Si vacancy near the interface of a HfO<sub>2</sub>/SiO<sub>2</sub> stack on Si(110), 2.8 Å into the Si from interface 1, the upper (110) face of Si against SiO2, at a site bonded to 4 Si / HSE06 (remark: one site in one model; one charge is only metastable; this method missed its lab check; includes rebonding) / E − E<sub>v</sub> of Si for the vertical -2 → -1 transition: 0.75 eV / reorganisation energy released in charge state -1 after vertical charge transition from -2: 0.42 eV / offset ΔQ of the potential energy minima in the configuration coordinate diagram, -1/-2: 17.8 amu^½ Å
interstitial O atom near the interface of a SiO<sub>2</sub> layer on Si(110), 1.2 Å into the Si from interface 2, bonded to 2 Si at charge 0, bonded to 2 Si at charge -2 / HSE06 (remark: one site in one model; one charge is only metastable; its rebonding leaves an atom further out short of a bond; a charge may be bound only by the small cell; this method missed its lab check; includes rebonding) / E − E<sub>v</sub> of Si for the vertical -1 → 0 transition: 0.42 eV / reorganisation energy released in charge state 0 after vertical charge transition from -1: 3.37 eV / offset ΔQ of the potential energy minima in the configuration coordinate diagram, 0/-1: 11.5 amu^½ Å
O vacancy near the interface of Hf<sub>0.5</sub>Zr<sub>0.5</sub>O<sub>2</sub>/SiO<sub>2</sub> on the Si(001) substrate, 1.3 Å into the amorphous SiO2 from interface 4, the lower (001) face of Si against SiO2, at a site bonded to 2 Si / HSE06 (remark: one site in one model; one charge is only metastable; this method missed its lab check; includes rebonding) / E − E<sub>v</sub> of Si for the vertical +1 → 0 transition: 1.54 eV / reorganisation energy released in charge state 0 after vertical charge transition from +1: 2.48 eV / offset ΔQ of the potential energy minima in the configuration coordinate diagram, +1/0: 8.8 amu^½ Å